crystal	system	functional	remark	result
a shorted capacitor of polar (Pca21) HfO2 (001) between W(110) electrodes	8 cation planes thick, bcc W strained to fit the film, abrupt single-domain model, polarization counted from cubic fluorite, with 1/2 O added for each outermost cation at its top interface, polarized away from the top interface	r2SCAN+rVV10	not checked against measurements	out-of-plane polarization change ΔPz from cubic fluorite to the film-center structure at zero field 57.3 μC/cm²; mid-film electric displacement 58.1 μC/cm²; mid-film strain along the film normal, referenced to bulk with identical in-plane lattice constants -0.2 %; average out-of-plane polar off-centering of cations relative to anions in the bulk 0.29 Å
short-circuited NiAl(001)/Ga0.67Sc0.33N(0001)/NiAl(001) capacitor with a wurtzite film and Al-terminated electrodes	t = 8 cation layers, ordered zigzag chains of minority cations, NiAl (CsCl type) strained to film, monodomain, abrupt interfaces	r2SCAN+rVV10	not checked against measurements	out-of-plane polarization change ΔPz from the layered hexagonal phase to the film-center structure at zero field 119.2 μC/cm²; mid-film electric displacement 122.5 μC/cm²; mid-film strain along the film normal, referenced to bulk with identical in-plane lattice constants 0.4 %; average out-of-plane polar off-centering of cations relative to anions in the bulk 0.58 Å
ferroelectric o-phase (Pca21) HfO2 (111) layer between two grounded Re (0001) contacts	t = 6 cation layers, hcp Re strained to film, monodomain, abrupt interfaces, P = 0 for cubic fluorite	r2SCAN+rVV10	not checked against measurements	out-of-plane polarization change ΔPz from cubic fluorite to the film-center structure at zero field 34.2 μC/cm²; mid-film electric displacement 34.8 μC/cm²; mid-film strain along the film normal, referenced to bulk with identical in-plane lattice constants 0.0 %; average out-of-plane polar off-centering of cations relative to anions in the bulk 0.17 Å
shorted capacitor of tetragonal (P4mm) BaTiO3 (001) on SrO-ended SrRuO3(001) and under SrO-ended SrMoO3(001)	17 cation planes thick, ending in TiO2, cubic perovskite SrRuO3 and cubic perovskite SrMoO3 strained to fit the film, abrupt single-domain model, polarized away from the top interface	r2SCAN+rVV10	not checked against measurements; a band edge is near the Fermi level in r2SCAN+rVV10, so carriers may spill into the film	normal component of the zero-field polarisation for the structure at the film's mid-thickness 31.8 μC/cm²
a shorted capacitor of polar (Pca21) Hf0.5Zr0.5O2 (001) between Ta-ended TaN(111) electrodes	8 cation planes thick, ordered alloy, rock-salt TaN strained to fit the film, abrupt single-domain model, polarization counted from cubic fluorite, with 1/2 F added for each outermost cation at its top interface, polarized toward the top interface	r2SCAN+rVV10	not checked against measurements; an electrode reconstructed	out-of-plane polarization change ΔPz from cubic fluorite to the film-center structure at zero field 51.8 μC/cm²; mid-film electric displacement 51.2 μC/cm²; mid-film strain along the film normal, referenced to bulk with identical in-plane lattice constants 0.0 %
shorted capacitor of polar (Pca21) Hf0.5Zr0.5O2 (001) on Ti-ended TiN(111) and under Mo(110)	8 cation planes thick, ordered alloy, rock-salt TiN and bcc Mo strained to fit the film, abrupt single-domain model, polarization counted from cubic fluorite, polarized away from the top interface	r2SCAN+rVV10	not checked against measurements; the film became distorted at an interface	out-of-plane polarization change ΔPz from cubic fluorite to the film-center structure at zero field 43.9 μC/cm²; mid-film electric displacement 41.0 μC/cm²; mid-film strain along the film normal, referenced to bulk with identical in-plane lattice constants 0.3 %; average out-of-plane polar off-centering of cations relative to anions in the bulk 0.29 Å
short-circuited RhAl(001)/Ga0.67Sc0.33N(0001)/RhAl(001) capacitor with a wurtzite film and Rh-terminated electrodes	t = 8 cation layers, ordered zigzag chains of minority cations, RhAl (CsCl type) strained to film, monodomain, abrupt interfaces	r2SCAN+rVV10	not checked against measurements	out-of-plane polarization change ΔPz from the layered hexagonal phase to the film-center structure at zero field 112.8 μC/cm²; mid-film electric displacement 111.2 μC/cm²; mid-film strain along the film normal, referenced to bulk with identical in-plane lattice constants -0.2 %; average out-of-plane polar off-centering of cations relative to anions in the bulk 0.58 Å
tetragonal P4mm PbZr0.5Ti0.5O3(001) slab between two Ir-terminated IrAl(001) contacts held at the same potential	17 cation planes thick, ending in PbO, ordered alloy, CsCl-type IrAl strained to fit the film, abrupt single-domain model	r2SCAN+rVV10	not checked against measurements; the electrode is strained by up to 5.7%	normal component of the zero-field polarisation for the structure at the film's mid-thickness 85.8 μC/cm²; mid-film electric displacement 86.1 μC/cm²; mid-film strain along the film normal, referenced to bulk with identical in-plane lattice constants 0.2 %